Simulation summary

Formula, Case, Theory, Remark, Bader atomic charge Q of the attacked niobium centre [e], Atoms-in-molecules (AIM) net charge of the leaving oxygen [e], AIM charge on the fluorine atom from the reactant molecule [e], Transferred-H Bader charge [e]
amorphous Nb2O5, "reaction Nb-O + HF → Nb-F + H-O of one molecule with one Nb-O bond, at one 1.9 Å bond picked as typical, with the attacked Nb bonded to 6 O, and the leaving O to 3 Nb at angles of 106° and 131° to the bond, with the molecule beside it, before it reacts", r2SCAN+rVV10, a learned potential made the glass; other bonds change too, 2.82, -1.24, -0.80, 0.76